DFT results

| Compound | Symmetry | System | expt. | Method | Result |
|---|---|---|---|---|---|
| Mn2FeCo3Si2 | P-4m2 | - | - | r²SCAN+rVV10 | calculated density 7.71 g/cc; E_compound − E_competing phases 36 meV atom⁻¹; cohesive energy (E_coh) 4.97 eV per atom; Fermi-level density of states 0.45 per eV per atom |
| hexagonal YbCuAs | P63/mmc, #194 | nonmagnetic calculation | - | DFT (r2SCAN) | calculated density 9.05 g/cc; cohesive energy (E_coh) 3.89 eV per atom; Fermi-level density of states 0.30 per eV per atom |
| tetragonal RbNaMn2N2 | P4/nmm, #129 | - | - | DFT (r2SCAN) | calculated density 3.41 g/cc; E_compound − E_competing phases 92 meV atom⁻¹; cohesive energy (E_coh) 3.29 eV per atom; Fermi-level density of states 0.18 per eV per atom |
| trigonal BiMnRuO6 | P312, #149 | - | - | DFT (r2SCAN) | calculated density 6.99 g/cc; E_compound − E_competing phases -31 meV atom⁻¹; cohesive energy (E_coh) 4.70 eV per atom |
| monoclinic Y2ZnMnO6 | P21/c, #14 | - | - | r²SCAN+U | calculated density 5.95 g/cc; E_compound − E_competing phases -7 meV atom⁻¹ |
| monoclinic Fr3SnBr5 | C2/c, #15 | - | - | r²SCAN+rVV10 | calculated density 5.11 g/cc; E_compound − E_competing phases 9 meV atom⁻¹ |
| orthorhombic V2PtB2 | Cmmm, #65 | - | - | DFT (r2SCAN) | calculated density 10.16 g/cc; E_compound − E_competing phases 71 meV atom⁻¹; cohesive energy (E_coh) 6.21 eV per atom; Fermi-level density of states 0.55 per eV per atom |
| orthorhombic Be4AlPS4 | Imm2, #44 | - | - | DFT (PBE) | calculated density 2.34 g/cc; E_compound − E_competing phases 59 meV atom⁻¹; cohesive energy (E_coh) 4.33 eV per atom |
| tetragonal Ba4Co2Ti2O11 | I4/mmm, #139 | - | - | DFT (r2SCAN) | calculated density 6.14 g/cc; cohesive energy (E_coh) 5.77 eV per atom |
| EuIrZn2 | Cmcm | - | - | DFT (r2SCAN) | calculated density 10.11 g/cc; E_compound − E_competing phases 30 meV atom⁻¹; cohesive energy (E_coh) 3.49 eV per atom; Fermi-level density of states 0.68 per eV per atom |
| tetragonal BeO | P42/mnm, #136 | - | density 2.69 g/cm³ (rutile, high-temperature form, above about 2050 C); BeO (P63mc): cohesive energy 1183.1 kJ/mol (298.15 K, enthalpy of atomisation at 298 K) | DFT (r2SCAN) | calculated density 2.91 g/cc; cohesive energy (E_coh) 6.26 eV per atom |
| monoclinic La2IrAu | P21/m, #11 | - | - | DFT (r2SCAN) | calculated density 10.61 g/cc; cohesive energy (E_coh) 5.49 eV per atom; Fermi-level density of states 0.701 per eV per atom |
| hexagonal OsIrB2 | P-6m2, #187 | - | - | DFT (r2SCAN) | calculated density 15.98 g/cc; E_compound − E_competing phases 34 meV atom⁻¹; cohesive energy (E_coh) 7.13 eV per atom; Fermi-level density of states 0.33 per eV per atom |
| rhombohedral Li3La3P4 | R-3m, #166 | - | - | r²SCAN+rVV10 | calculated density 4.29 g/cc; E_compound − E_competing phases 0 meV atom⁻¹; cohesive energy (E_coh) 4.59 eV per atom |
| rock-salt SnTe | Fm-3m | - | density 6.48 g/cm³, cohesive energy 568 kJ/mol (heats of formation) | r²SCAN+rVV10 | calculated density 6.45 g/cc; E_compound − E_competing phases -39 meV atom⁻¹; cohesive energy (E_coh) 3.27 eV per atom |
| rhombohedral Na2RuSbO6 | R-3, #148 | - | - | DFT (r2SCAN) | calculated density 4.80 g/cc; cohesive energy (E_coh) 4.40 eV per atom |
| monoclinic Mn2Rh4Se3S5 | Pm, #6 | - | - | DFT (r2SCAN) | calculated density 6.01 g/cc; E_compound − E_competing phases 53 meV atom⁻¹; cohesive energy (E_coh) 4.29 eV per atom |
| tetragonal Sr2FeO3Cl | P4/nmm, #129 | - | - | r²SCAN+U+rVV10 | calculated density 4.78 g/cc; E_compound − E_competing phases -27 meV atom⁻¹ |
| CsBa2Br5 | I4/mcm | - | CsBa2Br5 (P21/c): density 4.48 g/cm³ (single crystal, Eu-doped) | r²SCAN+rVV10 | calculated density 4.58 g/cc; E_compound − E_competing phases 24 meV atom⁻¹; cohesive energy (E_coh) 3.99 eV per atom |
| monoclinic Cs2Cr2Cl3F3 | Cc, #9 | - | - | r²SCAN+U+rVV10 | calculated density 3.62 g/cc |
| tetragonal Lu2Pd2In | P4/mbm, #127 | - | - | DFT (r2SCAN) | calculated density 10.82 g/cc; E_compound − E_competing phases -14 meV atom⁻¹; cohesive energy (E_coh) 4.76 eV per atom; Fermi-level density of states 0.45 per eV per atom |
| Hf9Mo4B | P63/mmc | - | - | DFT (r2SCAN) | calculated density 12.41 g/cc; E_compound − E_competing phases -6 meV atom⁻¹; cohesive energy (E_coh) 6.33 eV per atom; Fermi-level density of states 0.57 per eV per atom |
| cubic AcPtSb | F-43m, #216 | - | - | r²SCAN+rVV10 | calculated density 10.53 g/cc; E_compound − E_competing phases 166 meV atom⁻¹; cohesive energy (E_coh) 5.40 eV per atom |
| rhombohedral Hg3TeCl4 | R3, #146 | - | Hg3TeCl4 (orthorhombic): density 6.52 g/cm³ | DFT (PBE) | calculated density 5.02 g/cc; cohesive energy (E_coh) 1.65 eV per atom |
| orthorhombic Co4Mn11O24 | Pmn21, #31 | - | - | r²SCAN+U | calculated density 5.06 g/cc; E_compound − E_competing phases -2 meV atom⁻¹ |
| orthorhombic Cu2ZnTiS4 | Pma2, #28 | - | - | DFT (r2SCAN) | calculated density 3.69 g/cc; E_compound − E_competing phases 39 meV atom⁻¹; cohesive energy (E_coh) 4.12 eV per atom |
| tetragonal UFe4Al8 | I4/mmm, #139 | - | density 5.83 g/cm³ (ThMn12 type) | DFT (r2SCAN) | calculated density 5.88 g/cc; E_compound − E_competing phases -27 meV atom⁻¹; cohesive energy (E_coh) 4.38 eV per atom; Fermi-level density of states 0.53 per eV per atom |
| orthorhombic MnOF | Pmmn, #59 | - | - | r²SCAN+rVV10 | calculated density 4.60 g/cc; cohesive energy (E_coh) 4.79 eV per atom; Fermi-level density of states 0.278 per eV per atom |
| TlBiTe2 | P63/mmc | - | TlBiTe2 (rhombohedral, R-3m): density 8.06 g/cm³ (experimental density) | r²SCAN+rVV10 | calculated density 7.95 g/cc; E_compound − E_competing phases 10 meV atom⁻¹; cohesive energy (E_coh) 2.81 eV per atom |
| orthorhombic PbLuO2F | Pnma, #62 | - | - | r²SCAN+rVV10 | calculated density 9.06 g/cc; cohesive energy (E_coh) 5.84 eV per atom |
| orthorhombic Pb2(IO3)F3 | Aem2, #39 | - | - | r²SCAN+rVV10 | calculated density 6.95 g/cc; E_compound − E_competing phases 49 meV atom⁻¹; cohesive energy (E_coh) 3.68 eV per atom |
| HfWRe | Imma | - | - | DFT (r2SCAN) | calculated density 17.21 g/cc; E_compound − E_competing phases -13 meV atom⁻¹; cohesive energy (E_coh) 7.61 eV per atom; Fermi-level density of states 0.54 per eV per atom |